DFT results

compound, symmetry, case, functional, result
Si, Fd-3m, "Se on Si's site at the intrinsic stacking fault on (111), net charge 0 e", r²SCAN (VASP), selenium Bader net charge at the nearest site to the fault plane -0.8 e; distance from Se on the site closest to the fault plane to its nearest Si neighbor 2.541 Å; off-center displacement of Se at the site closest to the fault plane 0.00 Å; selenium Bader net charge away from the fault (bulk-like site) -0.8 e; shortest Se–Si bond length far from the fault 2.548 Å; off-center displacement of Se far from the fault 0.00 Å
Al, Fm-3m, Se on Al's site at the coherent twin boundary on (111), r²SCAN (VASP), selenium Bader net charge at the nearest site to the fault plane -1.4 e; distance from Se on the site closest to the fault plane to its nearest Al neighbor 2.866 Å; off-center displacement of Se at the site closest to the fault plane 0.00 Å; selenium Bader net charge away from the fault (bulk-like site) -1.5 e; shortest Se–Al bond length far from the fault 2.865 Å; off-center displacement of Se far from the fault 0.00 Å